First-principles data

Crystal & Space group & Method & Maximum refractive index over all polarization directions at a wavelength of 1310 nm \\
\hline
Ba2Cu2S3 & C2/m & r²SCAN with the gap of HSE06, with independent particles & 2.49 \\